{"formula": "Mo(110) surface with a 1/2 ML (2×1) oxygen overlayer in threefold sites", "case": "surface Mo atom (bonded to O and 10 Mo, and to C of the adsorbate; 1.1 Å below the adsorbate-free surface's top heavy atom; one of 2 alike) beside intact adsorbed hexafluorobutadiene, at a coverage of 0.89/nm²", "xc": "r²SCAN+rVV10", "remark": "a bond of the surface opens", "r(Mo-O) [angstrom]": 2.10, "smallest bond length d(Mo–Mo) [angstrom]": 2.61, "upper end of the Mo–Mo bond-length range [angstrom]": 3.22, "surface–adsorbate Mo–C bond length [angstrom]": 2.24}